Within DFT-r2SCAN, the asymmetric Σ11 (441)/(-2-25) [1-10] tilt grain boundary in face-centered cubic gold (remark: a lower structure may exist; may depend on the cell's size) is found to have a largest interstitial site radius, taken to the nearest atomic centre rather than the atom's surface of 2.34 Å.